RbYO2 (space group R-3m) by derived from the RPA on the volume (on PBEsol's orbitals) → density calculated in the random-phase approximation 5.07 g cm⁻³